r²SCAN + SOC run on CaSn2O3 (Pnma), holes finished: Seebeck coefficient at 600 K (doping 1e+18 per cm³) = 690 μV/K, Seebeck coefficient at 600 K (doping 1e+19 per cm³) = 492 μV/K, Seebeck coefficient at 600 K (doping 1e+20 per cm³) = 296 μV/K, Seebeck coefficient at 600 K (doping 1e+21 per cm³) = 117 μV/K
r2SCAN meta-GGA run on Ag2CdSiSe2S2 (C2, No. 5) (remark: signs depend on the cell's orientation) finished: Pockels coefficient (r61) = -1.21 pm/V, Pockels coefficient (r22) = 0.57 pm/V
r2SCAN meta-GGA run on Na2Mg(SeO4)2·2H2O (P-1, No. 2) finished: highest phonon frequency = 3489 cm-1, highest longitudinal phonon frequency at gamma = 3489 cm-1, mean phonon frequency = 659 cm-1, Debye temperature of the mean phonon frequency = 1265 K, widest phonon gap = 1552 cm-1, zero point energy = 122.6 meV/atom
r2SCAN meta-GGA run on intermetallic ZrIr (Cmcm, No. 63) finished: nearest neighbours (Zr–Ir) = 2.70 Å